## gas-phase dissociation BMe2(OiPr)⁺ → BMe2 + OiPr⁺ (rearranged)
ωB97M-V//ωB97X-D3(BJ) results
remark: not checked against measurements
dissociation energy at 0 K: 2.13 eV

## IrClBr⁻(g) → IrCl⁻(g) + Br(g)
ωB97M-V//ωB97X-D3(BJ) results
remark: not checked against measurements; a ground state's spin is unsure
dissociation energy at 0 K: 4.67 eV

## the gas-phase dissociation TiCl(OEt)⁻ → Ti(OEt) + Cl⁻
ωB97M-V//ωB97X-D3(BJ) results
remark: not checked against measurements; a ground state's spin is unsure
dissociation energy at 0 K: 2.66 eV

## gas-phase dissociation SeMeBr⁺ → SeMe⁺ + Br
ωB97M-V//ωB97X-D3(BJ) results
remark: not checked against measurements
dissociation energy at 0 K: 2.30 eV